Calculated properties

At the DFT (r2SCAN) level, LaZnSn (space group P6$_{3}$/mmc) shows a shortest Zn–Sn distance of 2.60 Å and a shortest La–Zn distance of 3.44 Å.
At the r²SCAN+rVV10 level, K$_{2}$PaCl$_{6}$ (space group C2/m) shows a volume magnetization μ$_{0M}$ of 0.043 T.
According to r²SCAN+SOC, MnRu$_{2}$Zn (space group P4/mmm) has a MAE per unit volume of 1.19 MJ/m³ and a magnetocrystalline energy of 0.39 meV per magnetic atom.
According to DFT (r2SCAN), Ti$_{4}$In$_{5}$Al$_{2}$ (space group P2/m) has a mean atoms-in-molecules (AIM) charge on Ti of 0.96 e, a mean atoms-in-molecules (AIM) charge on In of -0.55 e and a mean atoms-in-molecules (AIM) charge on Al of -0.55 e.